DFT results

crystal & case & functional & distance from As to Ga (the 4 nearest Ga) [Å] & stretching force constant between As and Ga (the 4 nearest Ga) [eV/Å²] \\
\hline
3C-GaP & substitutional arsenic on the phosphorus site, neutral & HSE06 & 2.42 & 7.0 \\